Simulation summary

KNbO3 in Amm2, Ga substituting for Nb, 1 in 6 / optPBE-vdW (remark: doubtful: it includes the strain energy of another functional's geometry) / substitution energy 7.5 eV
MoNb$_{4}$Ge$_{3}$ in C2/c, neutral germanium antisite on the molybdenum site, supercell size: 32 atoms / HSE12s / DOS near E$_{F}$ (about ±0.4 eV) 0.451 states/eV per atom
Zn4Se2STe in I-42m / Stillinger-Weber (force field) / Hill-averaged shear modulus G$_{H}$ 33.50 GPa / polycrystalline Young's modulus (Hill) 87.62 GPa / stiffness matrix element C11 109.3 GPa / stiffness matrix element C12 55.89 GPa / stiffness matrix element C13 60.21 GPa / stiffness matrix element C33 113.5 GPa
Tl$_{2}$CsH$_{3}$F$_{6}$ in C2/m / HSE06 / calculated E$_{g}$ 5.4 eV